First-principles data

Compound	System	Functional	Remark	log10 of the reactive sticking probability at 300 °C, assuming no blocking by the layer
reaction Ru(EtCp)(dmpd)* → Ru(CH3C(CH)CHC(CH2)CH3)(EtCp)* + H* on Ru(0001) precovered with 5.0 O per nm²	1.59 nm² cell, dmpd: 2,4-dimethylpentadienyl	harmonic transition-state theory on RPBE//rev-vdW-DF2	any barrier to entering the layer is left out; may be too fast, as any rise to the separated fragments isn't counted	-19.1